{"compound": "a-Ga-Zn-O (cation ratio Ga:Zn = 5:1)", "system": "Ga atom (bonded to 5 O; 3.51 Å from the defect) at an O vacancy holding one H (charge +1; as H on metal; the missing O was bonded to 3 Ga; nearest metals Ga at 1.8 Å, Ga at 2.2 Å, Ga at 2.4 Å, Ga at 3.3 Å and Ga at 3.5 Å)", "method": "HSE06 on r2SCAN geometries", "remark": "such values missed their lab check; a learned potential made the glass; the sign means little, as η is near 1", "NQCC C_Q for Ga-71 [MHz]": -8.6}
{"compound": "amorphous indium gallium zinc oxide with an atomic ratio of In:Ga:Zn = 3:1:2", "system": "O atom (bonded to 3 In and 1 Ga at 1.84 to 2.53 Å), no defects, quench #3", "method": "HSE06 on r2SCAN geometries", "remark": "such values missed their lab check; a learned potential made the glass", "¹⁷O quadrupolar coupling constant C_Q [MHz]": -3.18}
{"compound": "clean Ir(111) surface", "system": "butanethiol adsorbed, A = 1.02 nm² per cell", "method": "transition-state theory on optB88-vdW//r2SCAN+rVV10", "remark": "not checked against measurements", "Arrhenius parameter Ea of molecular desorption at 250 °C [eV]": 1.62, "base-10 logarithm of the rate constant for desorption of the intact molecule in s⁻¹ at 150 °C": -1.2, "base-10 logarithm of the rate constant for desorption of the intact molecule in s⁻¹ at 250 °C": 2.5, "base-10 logarithm of the rate constant for desorption of the intact molecule in s⁻¹ at 350 °C": 5.0, "base-10 logarithm of the rate constant for desorption of the intact molecule in s⁻¹ at 450 °C": 6.8}
{"compound": "gallium-doped Hf0.5Zr0.5O2 in the polar Pca2_1 phase, Ga on 6.25% of cation sites with compensating V_O on 1.56% of O sites", "system": "no applied stress, one SQS realization with cell contents Hf15Zr15Ga2O63", "method": "DFT-LDA", "remark": "not checked against measurements", "BH [GPa]": 220, "Hill-averaged shear modulus [GPa]": 97}
{"compound": "Ga dangling bond with two As and one O back-bond near the Al2O3/cation-terminated In0.5Ga0.5As(001) interface", "system": "0.5 Å into the In0.5Ga0.5As from interface 1, the upper cation-terminated (001) face of In0.5Ga0.5As against Al2O3, total charge 0, reaction: Ga• + H2O → Ga-OH + H", "method": "HSE06 + transition-state theory with a kT/h prefactor", "remark": "one path at one site in one model; the dangling bond's spin starts on another atom; the released atom ends up bonded, not free; the reactants have a lower arrangement; not checked against measurements", "log₁₀ of the forward reaction rate (s⁻¹) including zero-point energy at 125 °C": 1.6, "log₁₀ of the forward reaction rate (s⁻¹) including zero-point energy at 400 °C": 6.5}
{"compound": "gas-phase dissociation In(CH2Ph)Cl2⁻ → In(CH2Ph)Cl + Cl⁻", "method": "ωB97M-V//ωB97X-D3(BJ)", "remark": "not checked against measurements", "ΔE of dissociation at 0 K [eV]": 2.10}
{"compound": "a-In-Ga-O (cation ratio In:Ga = 1:1)", "system": "H atom (of a hydroxyl; nearest O at 1.002 and 1.55 Å; its O has Ga at 1.88 Å (which has 4 O), Ga at 1.96 Å (6 O)) at interstitial H (charge -1; as a hydroxyl; nearest metals Ga at 2.4 Å, Ga at 2.4 Å, Ga at 2.6 Å, In at 2.9 Å and In at 3.1 Å)", "method": "r²SCAN", "remark": "such values missed their lab check, which had only other elements; a learned potential made the glass; it may ionize in a larger cell; metals trap two of the electrons, and in HSE06 such forms are almost never as stable as charge +1; includes a lasting rearrangement of the glass", "²H quadrupole coupling constant C_Q [MHz]": 0.177, "EFG asymmetry parameter η": 0.11}
{"compound": "*CH3C(C)OH → *CH2C(C)OH + *H over Rh(211)", "method": "harmonic transition-state theory on r2SCAN+rVV10//rev-vdW-DF2", "remark": "the same calculation in rev-vdW-DF2 missed its lab check on barriers; the slab's lower magnetic state isn't used", "decadic logarithm of the forward rate coefficient in s⁻¹ at 200 °C": 10.3, "decadic logarithm of the forward rate coefficient in s⁻¹ at 300 °C": 10.7, "decadic logarithm of the forward rate coefficient in s⁻¹ at 400 °C": 10.9, "300 °C reverse rate constant per site at unit coverages, log10(k/s⁻¹)": 7.0}